formula & space group & case & method & valence band maximum below the vacuum level [eV] \\
\hline
LiBH4·H2O & P21/c & (001) surface, ending in O over H, from the bulk band edges & r2SCAN+rVV10 & 7.94 \\